Calculated properties

At the GGA-PBE level, the diamond-cubic Ge(311) surface (5.2 Å slab, dangling bonds saturated with H) shows a film thickness t between the outermost non-hydrogen atom centers of 3.812 Å and a shortest distance between non-H atoms of 2.462 Å.

At the GGA-PBE level, the SnGe₂(11-20) surface [P-3m1] (8.6 Å slab, dangling bonds saturated with H) shows a film thickness t between the outermost non-hydrogen atom centers of 6.523 Å and a shortest distance between non-H atoms of 2.473 Å.

According to GGA-PBEsol, the zinc blende SnGe(110) surface (8.7 Å slab, dangling bonds saturated with H) has a film thickness t between the outermost non-hydrogen atom centers of 6.398 Å and a shortest distance between non-H atoms of 2.621 Å.

At the GGA-PBEsol level, the (100) surface of SiGe [I-4m2] (7.8 Å film, hydrogen-capped) shows a film thickness t between the outermost non-hydrogen atom centers of 5.898 Å and a shortest distance between non-H atoms of 2.349 Å.